DFT results

formula & system & functional & remark & result \\
\hline
one Ru atom on a free-standing graphene membrane with a H-terminated nanopore made by removing one six-membered ring, with 6 rim atoms bearing one H each & - & rev-vdW-DF2 on r2SCAN+rVV10 geometries & the same calculation in r2SCAN+rVV10 missed its lab check; a lower path may be missing; an electronic state is unsure & ETS − E_free atom for penetration through the sheet -1.22 eV; transition-state energy of through-layer migration, adatom on the pristine layer as reference 0.60 eV \\
t-phase Hf0.5Zr0.5O2 (P42/nmc) doped with 12.5% Al (cation-site basis) and 6.25% F (anion-site basis) & zero stress, one Hf14Zr14Al4O60F4 special quasirandom structure (SQS) & r2SCAN+rVV10 & not checked against measurements; the tetragonal cell is distorted, and is tetragonal only on average & ε∞ (mean) 4.58 \\